## Ta2NbSn2 (P4/mbm)
DFT (PBEsol) results
heat of formation: 0.2 eV per atom

## ScNi4In (F-43m, cubic)
SevenNet-0 (machine-learned potential) results
heat of formation: -0.4 eV per atom

## Al3BN3P (P3m1, trigonal)
DFT (r2SCAN) results
heat of formation: -1.2 eV per atom

## Ni2Si3 (P63/mmc, hexagonal)
r²SCAN+rVV10 results
heat of formation: -0.4 eV per atom

## Sc4Fe3RuIn4 (Imm2, orthorhombic)
DFT (PBEsol) results
heat of formation: -0.2 eV per atom

## Ga4N2PAs (I-42m)
hybrid DFT (HSE06) results
heat of formation: -0.2 eV per atom

## CeOsSi3 (I4mm, tetragonal)
DFT (PBEsol) results
heat of formation: -0.7 eV per atom

## K3YI6 (R-3, rhombohedral)
hybrid DFT (HSE06) results
heat of formation: -1.7 eV per atom

## K2LiInCl6 (P-3m1, trigonal)
DFT (r2SCAN) results
heat of formation: -1.9 eV per atom

## ordered Ba0.25Sr0.75S (P4/mmm, tetragonal)
DFT (PBEsol) results
heat of formation: -2.2 eV per atom

## Ag2InAlS2Se2 (C2)
hybrid DFT (HSE06) results
heat of formation: -0.7 eV per atom

## MgRuPtAl (F-43m, cubic)
DFT (r2SCAN) results
heat of formation: -0.7 eV per atom